First-principles data

r²SCAN with semicore states predicts that an O atom (bonded to 1 In, 1 Ga and 1 Zn at 1.80 to 2.13 Å) in amorphous InGaZnO4 with a low mass density of 4.75 g cm⁻³ (defect-free, quenched sample 7) (remark: such values missed their lab check; a learned potential made the glass) has a quadrupole coupling C_Q of ¹⁷O of -4.93 MHz.
r²SCAN + spin-orbit coupling gives Li2IrIn in F-43m (remark: not checked against measurements) a squared Drude plasma energy of 33.5 eV².
DD-PBE0 + transition-state theory with r²SCAN prefactors predicts that hydrogen interstitial defect in amorphous In-Ga-Zn oxide of metal composition In:Ga:Zn = 1:1:2 (162-atom sample no. 3) (remark: a learned potential made the glass; the activation energy is too high, to judge by measurements) has a log10 of the defect's diffusivity in cm²/s (charge +1, at 100 °C) of -15.7, a log10 of the defect's diffusivity in cm²/s (charge +1, at 200 °C) of -12.7, a log10 of the defect's diffusivity in cm²/s (charge +1, at 300 °C) of -10.7 and a log10 of the defect's diffusivity in cm²/s (charge +1, at 400 °C) of -9.3.
RPBE//rev-vdW-DF2 gives the loss of one F atom from adsorbed IrF6 to the Ir(111) surface, leaving IrF5* and F*, at a CH3 precoverage of 5.8 per nm² (1.03 nm² cell) (remark: the saddle has no imaginary mode on a rigid slab) an activation barrier from the adsorbed reactant of 0.78 eV, an energy of the transition state relative to the gas-phase reactant of 0.06 eV and an energy of the transition state less that on the clean surface, both relative to the gas of 0.79 eV.
HSE06 gives an interstitial Ti atom (Ti_i) in ordered Hf0.5Zr0.5O2 in P21, #4 (an ordered alloy) (remark: a lower state may be missing; less sure for a partly filled d or f shell; the host's gap may be too narrow; this method missed its lab check) a transition level above valence band (+3/+2) of 3.43 eV, a transition level below conduction band (+3/+2) of 2.31 eV, a transition level above valence band (+2/+1) of 4.23 eV, a transition level below conduction band (+2/+1) of 1.52 eV, a transition level above valence band (+1/0) of 4.52 eV and a transition level below conduction band (+1/0) of 1.23 eV.
HSE06 on r²SCAN+rVV10 geometries gives a (110)-cut slab of B1-GaN (Fm-3m) with 7 cationic layers and vacuum on both sides (bare) (remark: not checked against measurements) an energy of the crystal that it was cut from relative to the bulk wurtzite (P63mc) phase of 967.8 meV per cation.
ωB97X-D3(BJ) predicts that gaseous Sb(OH)2⁺ (singlet, cation of: dihydroxoantimony) has a zero-point energy of 0.737 eV, a lowest harmonic wavenumber of 239 cm-1 and a highest harmonic wavenumber of 3820 cm-1.
ωB97M-V/C-PCM//B3LYP-D4 gives breaking of the Si–O bond in the SiO2 model compound SiF3-OSiH3 by HF combined with HCl under aqueous conditions (3 further explicit waters, etchant at 1 mol/L, its parts already together, associative path) (remark: this method missed its lab check) a Gibbs energy of the reactant complex relative to the separated reactants (25 °C) of 32.1 kJ/mol, a Gibbs energy of the first transition state relative to the separated reactants (Si-F forms and H transfer, 25 °C) of 48.0 kJ/mol, a Gibbs energy of the first intermediate relative to the separated reactants (adduct, 25 °C) of 42.8 kJ/mol, a Gibbs energy of the second intermediate relative to the separated reactants (adduct, 25 °C) of 41.5 kJ/mol, a Gibbs energy of the third intermediate relative to the separated reactants (adduct, 25 °C) of 28.0 kJ/mol and a Gibbs energy of the fourth transition state relative to the separated reactants (Si-O breaks and H transfer, 25 °C) of 62.2 kJ/mol.
optB88-vdW//rev-vdW-DF2 gives the reaction 9 Mo(s) + SiH(CH3)3(g) → Mo3Si(s) + 3 Mo2C(s) + 5 H2(g) (remark: not checked against measurements) an electronic reaction energy of -0.32 eV, a reaction free energy with each gas at 1 bar (200 °C) of -3.21 eV, a reaction free energy with each gas at 1 bar (300 °C) of -3.61 eV and a reaction free energy with each gas at 1 bar (400 °C) of -4.04 eV.
rev-vdW-DF2//r²SCAN+rVV10 predicts that the reaction [C2H5S]* + HfCl4 → Cl* + [C2H5S]HfCl3* at a full inhibitor layer of diethyl sulfide (bound by Et2S → C2H5S* + C2H5*; 2.7 per nm²) on bare W(110) (1.48 nm² cell) (remark: not checked against measurements; the separated products may be too high) has a reaction energy (from the separated reactants to the separated products) of 1.59 eV.
HSE06 gives Re incorporated on the Zr sublattice (Re_Zr) in monoclinic ZrO2 (net spin 1 μB at charge -4 and 0 μB at charge -5) (remark: one charge is never the lowest (negative U)) a mass-weighted displacement ΔQ between the charge states (-4/-5) of 1.91 amu^½ Å and a largest displacement of an atom between the charge states (-4/-5) of 0.12 Å.
r²SCAN+rVV10 gives wurtzite AlN alloyed with La at 8.33% of the cation sites ((0001) film at -2% biaxial strain, one quasi-random Al44La4N48 cell, single domain) (remark: this method missed its lab check) a piezoelectric constant d33,f of a clamped film (along its normal) of 3.07 pm/V.
PBEsol predicts that the step edge parallel to [0-11] (vicinal tilt toward (100)) between (211) terraces of Mo in Im-3m, #229 (unreconstructed, one layer high, from the vicinal (411) surface with terraces 4.5 Å wide) (remark: such dipoles came out smaller than the few measured ones) has a step dipole moment per period (positive if it lowers the work function) of 0.145 D.
LAK on r²SCAN geometries predicts that an O atom (bonded to 1 In, 1 Ga and 2 Zn; 2.89 Å from the defect) at an O vacancy (charge 0; the missing O was bonded to 1 In, 1 Ga and 2 Zn; nearest metals Ga at 1.5 Å, In at 2.0 Å, Zn at 2.1 Å, Zn at 2.8 Å and Zn at 2.9 Å) in In-Ga-Zn oxide (amorphous, 5:1:6 metal atomic ratio) (remark: such values missed their lab check; a learned potential made the glass) has a quadrupole coupling C_Q of ¹⁷O of 3.88 MHz.
HSE06 on r²SCAN geometries predicts that an O atom (bonded to 1 Ga and 2 Zn; 3.01 Å from the defect) at an O vacancy (charge +2; the missing O was bonded to 4 Zn; nearest metals Zn at 2.4 Å, Zn at 2.5 Å, Zn at 2.5 Å, Zn at 2.7 Å and Zn at 3.6 Å) in amorphous Ga-Zn mixed oxide with a molar Ga-to-Zn ratio of 1:5 (remark: such values missed their lab check; a learned potential made the glass) has a quadrupole coupling C_Q of ¹⁷O of -3.84 MHz.
PBE0-D3(BJ)/SMD//B3LYP-D4 predicts that the aqueous reaction H3PO4 + Hf(OH)3(NHHf(OH)3) → P(O)(OH)2(OHf(OH)3) + Hf(OH)3(NH2) (undissociated molecules at 1 mol/L in pure water, no explicit solvent) (remark: checked against only a few measurements) has a Gibbs energy of reaction at 25 °C of -81.0 kJ/mol.
r²SCAN (VASP) gives Bi on As's site at the coherent twin boundary on (111) in BAs in F-43m (a rotation twin, charge 0) a Bader charge of Bi (on the site nearest the fault plane) of 0.3 e, a shortest Bi-B distance (on the site nearest the fault plane) of 2.266 Å, a displacement of Bi off its site (on the site nearest the fault plane) of 0.01 Å, a Bader charge of Bi (far from the fault) of 0.3 e, a shortest Bi-B distance (far from the fault) of 2.263 Å and a displacement of Bi off its site (far from the fault) of 0.00 Å.
r²SCAN molecular dynamics predicts that one impact of a neutral 50 eV Ar atom on Si(100)-(2×1), with one Cl on each dimer atom (incident along the normal, on a line that passes 0.51 Å from Cl 1.9 Å above the top and 0.27 Å from Si at the top, slab at 0 K, depths below the host's highest atom, negative above it) (remark: one trajectory, not a mean) has a depth of the projectile (at 0.8 fs) of -5.56 Å, a depth of the projectile (at 5 fs) of -4.91 Å, a depth of the projectile (at 9.2 fs) of -4.26 Å, a depth of the projectile (at 13.5 fs) of -3.61 Å, a depth of the projectile (at 18.7 fs) of -2.99 Å and a depth of the projectile (at 27.9 fs) of -2.51 Å.
PBEsol ΔSCF on HSE06 geometries predicts that an O atom (bonded to 3 In at 2.11 to 2.18 Å; 3.8 Å into the amorphous In2O3 from the interface) in a stack of amorphous HfO2 on amorphous In2O3 (remark: atoms' shifts narrowly missed their lab check; one small model of the interface) has a core-level O 1s binding-energy shift (relative to the mean line inside the amorphous In2O3) of -0.25 eV, an initial-state part of the O 1s shift (relative to the mean line inside the amorphous In2O3) of -0.15 eV and a final-state (screening) part of the O 1s shift (relative to the mean line inside the amorphous In2O3) of -0.10 eV.
RPBE-D3//r²SCAN+rVV10 predicts that tris(N,N'-diisopropylformamidinato)indium adsorbed on α-cristobalite SiO2(101) with 4.9 single silanols per nm² (coverage 0.61 per nm², intact) (remark: the same calculation in r2SCAN+rVV10 missed its lab check) has an adsorption energy (negative if bound) of -1.01 eV.
r²SCAN with HSE06 band edges gives an interstitial Cl atom (Cl_i) in zincblende ZnSe in F-43m, #216 (remark: a lower state may be missing; the host's gap may be too narrow) a transition level above valence band (+1/-1) of 1.31 eV and a transition level below conduction band (+1/-1) of 1.11 eV.
PBEsol gives Al0.75Sc0.25N in the zinc blende structure with calcium occupying 6.25% of the cation sites and compensating vacancies at 2.08% of the nitrogen sites (stress-free, one quasi-random Al33Sc12Ca3N47 cell) (remark: not checked against measurements) a lattice constant a of 4.539 Å.
r²SCAN+rVV10 predicts that the reaction [C5H7O2]* + HfCpCl3 → Cl* + [C5H7O2]Hf(C5H5)Cl2* (HfCpCl3 = trichloro(cyclopentadienyl)hafnium) at a full inhibitor layer of acetylacetone (enol) (bound by Hacac → C5H7O2* + ½ H2; 2.7 per nm²) on bare Cu(111) (1.48 nm² cell) (remark: not checked against measurements; from a constrained structure, not a true saddle; the top may be a constrained point on the way into the layer) has a transition-state energy (relative to the separated reactants) of -0.10 eV.
transition-state theory on rev-vdW-DF2//r²SCAN+rVV10 predicts that the etch step CF4(g) → CF3 (on 3 Ti) + F (on 3 Ti) (CF4 breaking its C-F bond) on clean Ti(0001) (1.19 nm² cell) (remark: not checked against measurements; its electronic state is in doubt; r2SCAN+rVV10's magnetism here may be an artefact) has a log10 of the rate of crossing the barrier in s⁻¹ (from the gas at 1 Torr, per free site, 25 °C) of -4.9, a log10 of the rate of crossing the barrier in s⁻¹ (from the gas at 1 Torr, per free site, 250 °C) of -1.3, a log10 of the rate of crossing the barrier in s⁻¹ (from the gas at 1 Torr, per free site, 600 °C) of 0.8 and a log10 of the rate constant of crossing the barrier in s⁻¹ (from the adsorbed state, 25 °C) of 3.5.